crystal & symmetry & method & result \\
\hline
Ag8Te2S & C2/m & DFT-HSE06 & theoretical E$_g$^SOC 0.00 eV \\
AlRuTi$_6$ & C2/m, No. 12 & DFT-r2SCAN & reflectance (λ = 450 nm) 57 %; reflectance (λ = 550 nm) 55 %; reflectance (λ = 633 nm) 57 %; reflectance (λ = 650 nm) 57 % \\
AlAuS$_2$ & Pccm, No. 49 & r²SCAN+rVV10 & Pugh's ratio B/G 1.66; longitudinal sound velocity v$_L$ 3.14 km s⁻¹; S-wave velocity V$_S$ 1.81 km s⁻¹; average sound velocity 2.01 km s⁻¹; Debye temperature T$_D$ 214 K; minimal lattice thermal conductivity (k$_{min}$) 0.48 W m-1 K-1 \\
C8H7CoNO5 & P-1 & r²SCAN+rVV10 & Pugh's ratio B/G 2.22; longitudinal sound velocity v$_L$ 4.94 km s⁻¹; S-wave velocity V$_S$ 2.62 km s⁻¹; average sound velocity 2.93 km s⁻¹; Debye temperature T$_D$ 417 K; minimal lattice thermal conductivity (k$_{min}$) 1.3 W m-1 K-1 \\
LaSCl & P2$_1$/c, No. 14 & DFT-HSE06 & theoretical smallest valence-to-conduction band separation at the same k-point 4.02 eV; theoretical E$_g$^SOC 3.93 eV \\
C$_{12}$H$_{10}$Mn$_2$N$_4$O$_{10}$ & P2$_1$/c, No. 14 & r²SCAN+rVV10 & energy separation to the next valence band of the same spin 0.00 eV \\
Ti3CrPd12 & P4/mmm & DFT-r2SCAN & electric field gradient V$_{zz}$ at Cr -1.28 ×10²¹ V/m²; asymmetry parameter η of the Cr EFG tensor 0.00; magnitude of the Cr quadrupole coupling constant 4.66 MHz; highest zero-field quadrupole resonance frequency of the Cr nuclei 2.33 MHz \\
Sc$_2$TmTl$_3$Se$_6$ & C2/m, No. 12 & r²SCAN+rVV10 & energy separation between the two highest valence bands 0.96 eV \\
BiPd$_9$Hf$_2$ & P4/mmm, No. 123 & DFT-r2SCAN & magnitude of the Bi quadrupole coupling constant 140 MHz; highest zero-field quadrupole resonance frequency of the Bi nuclei 23.3 MHz \\
KHgAsCl6 & P312 & r²SCAN+rVV10 & energy above the convex hull 76 meV/atom; crystal binding energy relative to isolated atoms 2.54 eV per atom; mass density 3.40 g/cm3; spin-orbit-corrected formation energy per atom -1.132 eV per atom \\
Ag2ThCl6 & Pnnm & r²SCAN+rVV10 & silver 4d occupation number per atom 9.9; occupied Ag 4d band centre relative to the VBM -1.82 eV; thorium 6d occupation number per atom 2.0; thorium 5f occupation number per atom 0.6; occupied Th 5f band centre relative to the VBM -2.20 eV; chlorine 3p occupation number per atom 5.4 \\
C16H12BrN3S & P-1 & r²SCAN+rVV10 & average atomic basin volume of carbon from Bader analysis 10.3 Å3; average atomic basin volume of hydrogen from Bader analysis 6.7 Å3; average atomic basin volume of nitrogen from Bader analysis 14.7 Å3; average atomic basin volume of sulfur from Bader analysis 20.9 Å3; average atomic basin volume of bromine from Bader analysis 33.3 Å3 \\
TiUAlO$_6$ & P$\bar{3}$1c, No. 163 & r²SCAN+U & U-projected spin moment magnitude from a calculation with spin-orbit coupling 0.86 Bohr magnetons \\
GaFeRh$_2$ & Fm$\bar{3}$m, No. 225 & DFT-r2SCAN & perceptual lightness L* 79; CIELAB red-green coordinate a* 0.00; CIE 1976 b* coordinate -3; CIE 1976 a,b chroma 3 \\
Ti$_6$CBi & R$\bar{3}$m, No. 166 & DFT-r2SCAN & ε$_1$ at 633 nm 4.1; optical dielectric constant (imaginary part, 633 nm) 31 \\
CuMnP2O7 & C2 & r²SCAN+U shifted to the HSE06 gap & theoretical onset energy in excess of the band gap E$_g$ 0.04 eV; photon energy hν at the 10 per micron onset of direct absorption 2.21 eV; direct optical absorption coefficient α at λ = 589 nm 0.00 per μm; limiting efficiency of a 0.5-micrometre-thick solar cell based on the direct absorption spectrum 12.6 % \\
Ti$_3$O$_5$ & P2/c, No. 13 & r²SCAN+U & largest local spin moment inside an integration sphere 0.63 Bohr magnetons; energy change from the most favourable altermagnetic order to the most favourable competing order 0.0 meV per magnetic atom \\
GeVMoO6 & Pc & r²SCAN+U & theoretical volume deformation potential of the minimum direct band gap 0.21 eV; relative change in magnetic moment per unit volumetric strain, (dM/M)/(dV/V) 0.44; bulk modulus B 242 GPa \\
Pt$_2$Mg$_3$Ge$_2$ & Pbcm, No. 57 & DFT-r2SCAN & Pt–Ge nearest-neighbor distance 2.45 Å; Mg–Ge nearest-neighbor distance 2.77 Å; Mg–Pt nearest-neighbor distance 2.79 Å \\
Li2Mn2Cl7 & C2/m & r²SCAN+U+rVV10 & net magnetization 0.00 Bohr magnetons per atom \\
GaInMg$_2$ & Fm$\bar{3}$m, No. 225 & DFT-r2SCAN & Mg–Ga nearest-neighbor distance 3.00 Å; Mg–In nearest-neighbor distance 3.00 Å \\
C$_4$H$_4$N$_6$O$_2$ & P2$_1$/c, No. 14 & r²SCAN+SOC & energy separation of the spin-split valence bands 0.00 meV; coefficient α of the SOC-induced valence-band spin splitting 0.00 eV Å; conduction-band spin splitting 0.00 meV; spin-splitting coefficient α$_{CB}$ 0.00 eV Å \\
Zn$_6$ScLa$_5$ & Immm, No. 71 & DFT-r2SCAN & reflectance (λ = 450 nm) 60 %; reflectance (λ = 550 nm) 61 %; reflectance (λ = 633 nm) 59 %; reflectance (λ = 650 nm) 58 % \\
Mn$_8$Nb$_3$Ta & P1, No. 1 & DFT-r2SCAN & elastic modulus c$_{44}$ 93.1 GPa; elastic modulus c$_{55}$ 97.6 GPa; elastic modulus c$_{66}$ 103 GPa; elastic modulus c$_{14}$ -0.5 GPa; elastic modulus c$_{15}$ -0.6 GPa; elastic modulus c$_{16}$ -0.1 GPa \\